First-principles data

When an oxygen monovacancy (VO) in LiNbO2 (lithium niobite) [R3m] (3a site at (0, 0, 0.59)) is calculated with r2SCAN with HSE06 band edges, the ZPL position for hole capture by a center of charge -1 is 1.65 eV, the Franck-Condon shift d_FC for capture of a hole by a center of charge -1 is 0.27 eV, the average vibrational quantum for hole capture by a center of charge -1 is 52 meV, the lower-bound Huang-Rhys factor for capture of a hole by the defect with charge -1 is 5.1, the classical hole capture barrier (q = -1) is 1.79 eV and the luminescence peak if a centre of charge -1 captures a hole radiatively is 1.38 eV.

We ran DD-RSH-CAM on Be on Si's site in 4H-SiC [P63mc] (site 2b at 1/3 2/3 0.25) and found that its emission linewidth at 300 K for electron capture by the -1 charge state is 0.55 eV.

When the (100) VIrGe surface [F-43m] (top layer Ir, then VGe, from the bulk band edges) is calculated with r2SCAN, the electron affinity is 4.40 eV.

When the (101) CoSF surface [P2/m] (top layer F, then S, from the bulk band edges) is calculated with r2SCAN, the electron affinity is 5.82 eV.

When a magnesium monovacancy (VMg) in BaCaMgSbP [Cmc2_1] is calculated with r2SCAN+rVV10 with HSE06 band edges (remark: further charges may be stable), the emission linewidth at 300 K for electron capture by the +2 charge state is 0.31 eV.

We ran r2SCAN on the (221) Ba3Sc(CO3)F7 surface [Cmcm] (top layer F, then O) and found that its displacement of surface fluorine atoms away from the middle of the slab is 0.01 Å.

When the (110) inverse spinel magnesium gallate surface [P4_122] (top layer a half layer of Ga, then MgGaO4) is calculated with r2SCAN, the calculated electronic band gap of the surface is 3.54 eV.

We ran r2SCAN on a random substitutional alloy of Al0.25Tb0.75B2 [P6/mmm] and found that its heat of formation is -0.45 eV per atom.

When Sc2Se3 (scandium(III) selenide) [R-3m] is calculated with r2SCAN+rVV10, the electron affinity E_EA of the free-standing monolayer is 4.89 eV, the layer thickness z_max − z_min from atomic coordinates is 6.22 Å, the relaxation strain of the exfoliated layer is 0.0 %, the center-to-center distance between adjacent layers in the bulk is 9.92 Å and the minimum interatomic separation between neighbouring layers is 3.70 Å.

When the (010) IrGe2 surface [C2/m] (top layer a half layer of IrGe2, then IrGe2) is calculated with r2SCAN, the direction-averaged surface stress (tensile positive) is 0.6 N/m.

We ran r2SCAN+rVV10 on Y(OH)2I [P2_1/m] and found that its E_exf per unit area is 24.1 meV Å⁻², its exfoliation energy is 48 meV atom⁻¹ and its ionization potential of the 2D sheet is 5.96 eV.

We ran r2SCAN with HSE06 band edges on Ti vacancy in Ag2Ti4O9 [C2/m] (site 4i at 0.3 0 0.61) (remark: further charges may be stable) and found that its emission linewidth at 300 K for electron capture by the -3 charge state is 0.52 eV.